Calculated properties

paraguanajuatite (bismuth selenide), Al_i center, chemical potentials referenced to the elemental phases | rev-vdW-DF2 with HSE06 band edges (remark: a lower state may be missing; not checked against measurements) | formation energy for E_F in the middle of the band gap: -1.21 eV | thermodynamically stable charge state at E_F = E_VBM + E_g/2: 3 e
hafnium silicate (I41/amd), Cd_Si center, chemical potentials referenced to the elemental phases | HSE06 (remark: not checked against measurements) | formation energy for E_F in the middle of the band gap: 8.89 eV | thermodynamically stable charge state at E_F = E_VBM + E_g/2: -2 e | E_f(q = +2, E_F = E_VBM): 9.03 eV | E_f(q = +1, E_F = E_VBM): 9.90 eV | E_f(q = -1, E_F = E_VBM): 14.03 eV | E_f(q = -2, E_F = E_VBM): 16.13 eV
Al3As4In (P-43m), Y_In center, ordered structure, atoms exchanged with the bulk elements | rev-vdW-DF2 with HSE06 band edges (remark: not checked against measurements) | formation energy for E_F in the middle of the band gap: -0.69 eV | thermodynamically stable charge state at E_F = E_VBM + E_g/2: 0.00 e
silicon carbodiimide nitride (Aea2), Pt_Si center, chemical potentials referenced to the elemental phases | r2SCAN with HSE06 band edges (remark: not checked against measurements) | formation energy for E_F in the middle of the band gap: 7.36 eV | thermodynamically stable charge state at E_F = E_VBM + E_g/2: -1 e
rhombohedral barium titanate (R3m), Zn_Ba center, chemical potentials referenced to the elemental phases | HSE06 (remark: not checked against measurements) | formation energy for E_F in the middle of the band gap: 5.14 eV | thermodynamically stable charge state at E_F = E_VBM + E_g/2: 0.00 e | E_f(q = +4, E_F = E_VBM): 2.12 eV | E_f(q = +3, E_F = E_VBM): 2.50 eV | E_f(q = +2, E_F = E_VBM): 3.16 eV | E_f(q = 0, E_F = E_VBM): 5.14 eV
Al7N8Sc (Cm), Au_Al center, chemically ordered alloy, host site 2a with 4-fold N coordination, d_avg = 1.91 Å, in the growth limit that most favors the defect, μ_Au = 0 eV and μ_Al = -2.23 eV vs. the elements | r2SCAN with HSE06 band edges (remark: the host itself is unstable; the chemical potentials are unsure; not checked against measurements) | formation energy for E_F in the middle of the band gap: 5.17 eV
zinc-blende gallium antimonide (F-43m), Pt_i center, chemical potentials referenced to the elemental phases | r2SCAN+rVV10 with HSE06 band edges (remark: an unsure finite-size correction; a lower state may be missing; not checked against measurements) | formation energy for E_F in the middle of the band gap: 1.11 eV | thermodynamically stable charge state at E_F = E_VBM + E_g/2: 0.00 e
anosovite-type tantalum(V) nitride, Au_i center, chemical potentials referenced to the elemental phases | r2SCAN with HSE06 band edges (remark: a lower state may be missing; not checked against measurements) | formation energy for E_F in the middle of the band gap: 1.95 eV | thermodynamically stable charge state at E_F = E_VBM + E_g/2: 1 e
AlGa3P4 (P-43m), Cu_i center, ordered structure, atoms exchanged with the bulk elements | r2SCAN with HSE06 band edges (remark: a lower state may be missing; not checked against measurements) | formation energy for E_F in the middle of the band gap: 1.55 eV | thermodynamically stable charge state at E_F = E_VBM + E_g/2: 1 e